Simulation summary

crystal  space group  case  functional  remark  result
MnPd₁₄Au  P4/mmm, no. 123  Cu_{Pd} (site 3 of 5), 1/28 substitution  HSE12s  doubtful  net spin moment of the cell 18.66 μB
BSeS  P1̄, no. 2  neutral Liᵢ, 36-atom supercell  PBEsol+D3(BJ)  -  net spin moment of the cell 1 μB; largest spin moment on one atom 0.226 μB